Calculated properties

When substitutional Zn on the Nb site at the 1/2⟨111⟩ edge dislocation in columbium (Nb) (Im-3m) (dislocation with b = 1/2⟨111⟩ lying along ⟨112⟩ in the (110) slip plane, defect–image distance 8.0 Å along the line) is calculated with DFT (PBEsol), the nearest-neighbor distance of Zn at the dislocation core is 2.58 Å, the q_Löwdin(Zn) at the dislocation core is 1.08 e, the distance r from the core center, most stable site is 2.1 Å and the Voronoi excess volume of its most favourable core site before segregation is -3.1 %.